Calculated properties

the reaction MoCl4(g) + 2 H2(g) → Mo(s) + 4 HCl(g); optB88-vdW//rev-vdW-DF2 (remark: this method missed its lab check, putting depositions too far uphill); electronic reaction energy 0.80 eV; reaction free energy with each gas at 1 bar (200 °C) 0.23 eV; reaction free energy with each gas at 1 bar (300 °C) 0.10 eV; reaction free energy with each gas at 1 bar (400 °C) -0.02 eV
model SiOCH: methylated a-SiO2, 2.8 Si-CH3 nm⁻², 1.4 OH nm⁻², butylamine adsorbed, supercell area of 1.45 nm²; r²SCAN+rVV10 (remark: one patch of a glass that a learned potential made; the slab may have a lower form); change in the cell's dipole moment on adsorption (positive if its positive end points outward) 0.23 e Å; zero-point correction to the adsorption energy 0.06 eV; harmonic entropy of adsorption (250 °C, 1 bar) -186 J/(mol K)